DFT-r2SCAN run on LiAuGe2Cl6 (space group Pa-3), window: 120 400 finished: scattering efficiency S of the strongest band at Raman shifts from 120 to 400 cm⁻¹ = 321.2 10⁻⁹ per cm and steradian, differential Raman cross-section per unit volume summed over all non-LO lines between 120 and 400 cm⁻¹ = 1292.6 10⁻⁹ per cm and steradian, peak area of the strongest Raman mode in the 120–400 cm⁻¹ region normalized to the area of the entire spectrum = 19 %, ω_max(Γ) without LO-TO splitting = 387 1/cm